Computed values

compound, space group, theory, result
La2GdSbO7, Imma, r2SCAN, mean-field ordering temperature 2.1 K; Curie-Weiss temperature θCW -2.1 K; magnon energy bandwidth 0.15 meV; largest spin-wave velocity 0.089 km/s; minimum spin-wave velocity 0.01 km/s
YbSi3, "I4/mmm, #139", r2SCAN, ρλ product along the least favorable axis 18.3 ×10⁻¹⁶ Ω m²